Calculated properties

crystal; space group; case; functional; remark; result
CaNiAsN; P4/nmm; -; PBEsol; -; "frequency of the lowest Γ-point optical mode (negative values denote imaginary frequencies) 129.8 cm^-1; phonon-induced electrical resistivity parallel to the basal plane at 300 K 29.10 μΩ cm; phonon-limited electrical resistivity ρc at 300 K 111.5 μΩ cm; electron-phonon coupling constant λ 0.332; mean free path of electrons at 300 K 5.020 nm"
tetragonal Ta4W3; I4/mmm, No. 139; -; r²SCAN; -; "N(E) within ~0.2 eV of EF 0.870 states/eV per atom; shear modulus (VRH average) 65.74 GPa; aggregate Young's modulus Y (VRH) 181.2 GPa; C11 352.2 GPa; C12 198.1 GPa; C13 192.7 GPa"
Ta3Nb3As3Sb2P; C2; at 6 GPa; vdW-DF2; without LO-TO splitting; ω_max(Γ) 335 cm^-1
orthorhombic CaAg4P2; Cmmm, No. 65; +1.6% equibiaxial strain in (001), other strain components zero; HSE06; -; "N(E) within ~0.2 eV of EF 0.201 states/eV per atom; energy relative to the unstrained structure 5.436 meV atom⁻¹; avg. in-plane stress (+ = tension) 2.763 GPa"
tetragonal Ba3PdO4; I4/mmm, No. 139; -; r2SCAN+rVV10; -; mean atomic volume 17.8 Å^3/atom
rhombohedral KGaSbH; R3m, No. 160; -; HSE06; -; computed band gap 1.65 eV
orthorhombic CuPd2Al4; Cmmm, No. 65; -; PBEsol; without LO-TO splitting; ω_max(Γ) 338 cm^-1
Nowotny–Juza LiZnAs; -; uniaxial strain ∥ [110]: -1%; WC; -; mean atomic volume 17.0 Å^3/atom